First-principles data

Crystal, System, Method, Remark, "Log10 of the reaction probability per collision from the gas (300 °C, if the layer doesn't block it)"
the reaction Ru(CH2CHCHCH2)(PhEt)* → Ru(CH2CHCHCH)(PhEt)* + H* on Ru(10-15) precovered with 5.9 CO per nm², "1.69 nm² cell, PhEt: ethylbenzene", harmonic transition-state theory on rev-vdW-DF2, "this method missed its lab check on clean surfaces' barriers; any barrier to entering the layer is left out; may be too fast, as any rise to the separated fragments isn't counted", 0.0
"bond-breaking step HCOOH* → CHOH* + O* on bromine-precovered molybdenum (321), 6.3 Br nm⁻²", slab cell with a surface area of 1.11 nm², harmonic transition-state theory on optB88-vdW//rev-vdW-DF2, the same calculation in rev-vdW-DF2 missed its lab check on clean surfaces' barriers; any barrier to entering the layer is left out, -0.5